Calculated properties

Crystal & Symmetry & Case & Functional & Remark & Equilibrium E$_{a}$ for Zr-vacancy-assisted diffusion from the ground-state site, Zr-rich [eV] & B-rich equilibrium activation enthalpy of diffusion via V_Zr, with its most stable site as the zero of energy [eV] \\
\hline
zirconium boride (ZrB$_{2}$) & P6/mmm, no. 191 & solute W atoms, rich limits from the elemental reference phases or the onset of spontaneous vacancy formation, neglecting secondary compound phases & r2SCAN meta-GGA & this method missed its lab check; may not be converged with the cell's size; this route is in doubt & 11.25 & 8.05 \\